At the rev-vdW-DF2//r²SCAN+rVV10 level, SF4 on fluorinated alpha-Al2O3(0001) with 15.3 bridge-bonded F per nm² (molecular adsorption, coverage 0.73 nm⁻²) (remark: not checked against measurements) shows an E_slab+ads − E_slab − E_ads,free of -0.21 eV.
At the HSE06 on r²SCAN geometries level, an O atom (bonded to 3 Ga at 1.85 to 1.92 Å) in a-InGaZnO4 model prepared by cooling at 270 K/ps (defect-free quenched configuration #2) (remark: such values missed their lab check; a learned potential made the glass) shows a nuclear quadrupole coupling constant C_Q of ¹⁷O of 5.97 MHz.
At the HSE06 on r²SCAN+rVV10 geometries level, monoclinic HfO2 (P21/c) alloyed with La and Mo at 6.25% and 3.12% of the metal sites, respectively (fully relaxed Hf29La2MoO64 supercell, one special quasi-random structure) (remark: not checked against measurements) shows an offset of the highest occupied level from that of the polar Pca2_1 phase, aligned at the anions of 0.02 eV and a conduction band minimum relative to that of the polar Pca21 phase (aligned at the anions) of -0.02 eV.
At the transition-state theory on rev-vdW-DF2//r²SCAN+rVV10 level, HfI4 adsorbed on a full inhibitor layer of butanal (bound by butanal → C4H7O* + ½ H2; 4.0 per nm²), less one molecule per cell, on pristine W(110) (A = 1.48 nm², P = 10 Pa) (remark: not checked against measurements; with estimated vibrations) shows a log10(equilibrium coverage) of the molecularly adsorbed species at 250 °C, as a fraction of sites and with reactions neglected of -0.4.
At the HISS + transition-state theory with r²SCAN prefactors level, an O vacancy in amorphous Ga-Zn oxide (Ga:Zn = 1:1) (162-atom sample no. 4) (remark: a learned potential made the glass; not checked against measurements; corrected for the glass's own relaxation) shows a diffusion activation energy of the defect (charge state +2, 100–400 °C) of 2.24 eV and a log D0 (base 10, D0 in cm²/s) from the Arrhenius relation D = D0 exp(-Ea/kT), q = +2, 100 to 400 °C of -0.3.
At the r²SCAN + a Boltzmann size-effect model level, LiIr [P-6m2] ((10-11) top surface, current along [-12-10], single crystal with fully diffuse surfaces) (remark: not checked against measurements; its bulk resistivity comes from a calculation that missed its lab check) shows an electrical resistivity as a 5 nm thin film at 295 K of 10.6 μΩ cm, an electrical resistivity as a 10 nm thin film at 295 K of 8.70 μΩ cm and an electrical resistivity as a 20 nm thin film at 295 K of 7.55 μΩ cm.
At the PBEsol on rescaled r²SCAN geometries (VASP) level, Hf substituting for Ru at an intrinsic stacking fault (ISF) on (111) in ruthenium metal [Fm-3m] (vs. its position in the bulk host) (remark: not checked against measurements) shows a segregation energy in a hexagonally stacked layer 1.1 Å from the fault centre of 0.450 eV, an E_site at d = 3.2 Å from the fault center (cubic layer) of 0.078 eV and an E_site at d = 5.4 Å from the fault center (cubic layer) of -0.089 eV.
According to LC-ωPBE-D3(BJ)/SMD//B3LYP-D4, S(O)2(OH)(OOH) + Si(OH)2(SiH3)2 → H2SO4 + Si(OH)2(SiH3)(OSiH3) (in water) (solutes in molecular (undissociated) form, 1 M in pure water, implicit solvation only) (remark: checked against only a few measurements) has a G(products) − G(reactants) at 25 °C of -560.0 kJ/mol.